Computed values

r2SCAN predicts that Mg2ZnGa [P4/mmm, No. 123] has a mean Bader effective charge Q_B of Mg of 1.55 e, a mean Bader effective charge Q_B of Zn of -1.52 e and a mean Bader effective charge Q_B of Ga of -1.58 e. r2SCAN gives CsSr(N3)3 [C2/c, No. 15] a mean Bader effective charge Q_B of Cs of 0.89 e, a mean Bader effective charge Q_B of Sr of 1.68 e and a mean Bader effective charge Q_B of N of -0.29 e. r2SCAN predicts that trechmannite (AgAsS2) has a mean Bader effective charge Q_B of Ag of 0.47 e, a mean Bader effective charge Q_B of As of 0.82 e and a mean Bader effective charge Q_B of S of -0.65 e. r²SCAN+rVV10 predicts that C10H9N [P21/c] has a mean Bader effective charge Q_B of C of 0.08 e, a mean Bader effective charge Q_B of H of 0.06 e and a mean Bader effective charge Q_B of N of -1.29 e. r2SCAN predicts that Hf3Cu4Ga4 [Immm, No. 71] has a mean Bader effective charge Q_B of Hf of 1.55 e, a mean Bader effective charge Q_B of Cu of -0.49 e and a mean Bader effective charge Q_B of Ga of -0.67 e. r2SCAN predicts that Cu2GaAlS4 [I-42m, No. 121] has a mean Bader effective charge Q_B of Cu of 0.53 e, a mean Bader effective charge Q_B of Ga of 1.31 e, a mean Bader effective charge Q_B of Al of 2.33 e and a mean Bader effective charge Q_B of S of -1.17 e. r2SCAN predicts that Nb2PtSn [P4/mmm, No. 123] has a mean Bader effective charge Q_B of Nb of 0.79 e, a mean Bader effective charge Q_B of Pt of -1.57 e and a mean Bader effective charge Q_B of Sn of -0.01 e. r2SCAN gives NiPtGa6 [C2/m, No. 12] a mean Bader effective charge Q_B of Ni of -0.56 e, a mean Bader effective charge Q_B of Pt of -1.27 e and a mean Bader effective charge Q_B of Ga of 0.31 e. r2SCAN predicts that CeHo3S6 [P2_1/m, No. 11] has a mean Bader effective charge Q_B of Ce of 1.90 e, a mean Bader effective charge Q_B of Ho of 1.98 e and a mean Bader effective charge Q_B of S of -1.31 e. r2SCAN gives K3Tl(IO3)6 [P-1, No. 2] a mean Bader effective charge Q_B of K of 0.89 e, a mean Bader effective charge Q_B of Tl of 1.77 e, a mean Bader effective charge Q_B of I of 2.69 e and a mean Bader effective charge Q_B of O of -1.14 e. r2SCAN gives BaSrSi [Pnma, No. 62] a mean Bader effective charge Q_B of Ba of 1.05 e, a mean Bader effective charge Q_B of Sr of 1.28 e and a mean Bader effective charge Q_B of Si of -2.33 e. r2SCAN predicts that PrAgSn [P63mc] has a mean Bader effective charge Q_B of Pr of 1.49 e, a mean Bader effective charge Q_B of Ag of -0.69 e and a mean Bader effective charge Q_B of Sn of -0.81 e.